Computed values

According to ωB97M-V//ωB97X-D3(BJ), the gas-phase dissociation In(OiPr)⁺ → In⁺ + OiPr (remark: not checked against measurements) has a fragmentation energy at 0 K of 1.02 eV.
At the ωB97M-V//ωB97X-D3(BJ) level, the gas-phase dissociation GaMe(O2CH)⁺ → Ga(O2CH)⁺ + CH3 (remark: not checked against measurements) shows a fragmentation energy at 0 K of 3.70 eV.